Simulation summary

According to DFT-r2SCAN, a molybdenum interstitial defect (Mo_i) in Ge (germanium) (remark: this charge state isn't settled) has a Bader charge of the Mo atom in charge state 0 of 0.36 e.